HfZrSi₂O₈ (I4̄m2, No. 119)
functional: mBJ
remark: doubtful
electron band mass: 3.44 m_0

Na₂WSe₄ (Fd3̄m, No. 227)
functional: HSE06@PBE
theoretical band gap: 2.11 eV